crystal	space group	case	method	remark	result
Ni2SiO4 spinel	-	In atom occupying a Ni lattice site, 1/8 substitution	DFT-PBE	-	total magnetic moment per cell 13 μ_B; max. atomic spin moment ms 1.563 μ_B
(100)-oriented MnCaSi surface	P4/nmm, #129	3.9 Å thick film	DFT-PBE	doubtful: it includes the strain energy of another functional's geometry	E_surf 1.13 J m-2
NbP	I41md	(110) surface, 8.2 Å film	PW91	-	electron affinity χ 3.95 eV
(100)-oriented Pd4S surface	P-42_1c, #114	7.6 Å thick film	MACE-MPA-0 (machine-learned potential)	-	E_surf 1.27 J m-2